Simulation summary

luzonite-type InGa3P4, electron transport
functional: r2SCAN with spin–orbit coupling
Seebeck coefficient at 300 K (doping 1e+18 per cm³): -268 μV/K
Seebeck coefficient at 300 K (doping 1e+19 per cm³): -118 μV/K
Seebeck coefficient at 300 K (doping 1e+20 per cm³): -92 μV/K
Seebeck coefficient at 300 K (doping 1e+21 per cm³): -52 μV/K

thallous tetrafluoroborate in Pnma, no. 62
functional: r²SCAN
isochoric specific heat at 298 K: 0.376 J/(g K)

Ba2SnSbAs in P21/m, electrons
functional: HSE06 with spin–orbit coupling
Seebeck coefficient at 900 K (doping 1e+18 per cm³): -163 μV/K
Seebeck coefficient at 900 K (doping 1e+19 per cm³): -212 μV/K
Seebeck coefficient at 900 K (doping 1e+20 per cm³): -134 μV/K

Ba5Au2O8 in I4/mmm, no. 139
functional: HSE06
electronic permittivity: 4.27
refractive index: 2.07
birefringence: 0.170
reflectance below the gap: 0.121
electronic polarisability: 32.7 Å³ per formula unit